Formula; Symmetry; System; Method; Result
Mg3Ni2Al9; No. 71; -; r2SCAN+rVV10; E_f -0.1 eV per atom
Hg2OBr2; No. 2; -; HSE06; magnetization M 0.0 μ_B/atom
orthorhombic Mo2C; -; interstitial hydrogen atom; r²SCAN; "interstitial hydrogen binding energy -0.19 eV; excess volume of the cell with one added H atom over the pristine cell 1.2 Å³; M_tot(host cell + one H atom) − M_tot(host cell) 0.00 Bohr magnetons"
ScTa3C4; No. 65; -; r²SCAN; magnetization M 0.0 μ_B/atom